Calculated properties

crystal	system	functional	remark	result
monoclinic HfO2	Al_Hf-Sr_Hf, ground-state configuration in each charge state	hybrid DFT (HSE06)	not checked against measurements	P_min (q = -3, EF at VBM), lowest principal value of the elastic dipole tensor Pij (P > 0 for expansion) 2.2 eV; intermediate principal double-force moment of the defect (elastic dipole, positive = expansive), charge -3, Fermi level at the top of the valence band 8.4 eV; elastic dipole tensor, max. principal value (q = -3, EF at VBM, > 0 for expansion) 27.7 eV
free-standing (111) slab of polar orthorhombic (Pca21) HfO2 with 6 cation layers	polar axis c, 1 × (OH⁻ on +P face, H⁺ on −P face) per 45 Å² cell, 2 Al on Hf sites and 1 O vacancy per cell, dopants in the outermost cation plane on the positive side	r²SCAN+rVV10	not checked against measurements; includes a lasting rearrangement of the host; sensitive to the arrangement of H; the k-mesh can miss a band edge	ionisation energy of the positively polarised face 6.92 eV; ionization energy (IE) at the face with negative polarization charge 6.08 eV; P+ surface electron affinity 2.41 eV; electron affinity of the negative polar surface 1.56 eV; computed VBM–CBM gap (counting any surface states) 4.51 eV
(2×1)-reconstructed Si(100) carrying one H on every dimer atom	etch step (*Si)Si(OH)3 + H2O(g) + H2O(g) → *SiH + H2O(g) + Si(OH)4(g) (H2O breaking the last Si-Si back bond, with a second H2O as the proton's relay; once the site has reacted with 2 H2O), A = 1.18 nm² per surface cell	HSE06-D3(BJ)//r²SCAN+rVV10	r2SCAN+rVV10 missed its lab check on barriers; a higher saddle may lie on the way; the saddle may be that of another motion	ΔE‡ relative to the adsorbed state 1.21 eV; transition-state energy vs. reactants at infinite separation 0.23 eV; Ea,rev (from the adsorbed products) 1.89 eV
a Si dangling bond (backed by two O and one Si) near the interface of SiO2 on Si(110)	1.4 Å into the amorphous SiO2 from interface 1, total charge 0, reaction: Si• + NH3 → Si-NH2 + H	r²SCAN + transition-state theory with a kT/h prefactor	one path at one site in one model; the bonds that change differ from those named; the released atom ends up bonded, not free; only one step of a longer route, starting from an intermediate; not checked against measurements	zero-point-corrected log10 of the reverse reaction rate in s⁻¹ at 125 °C 6.5; zero-point-corrected log10 of the reverse reaction rate in s⁻¹ at 400 °C 9.3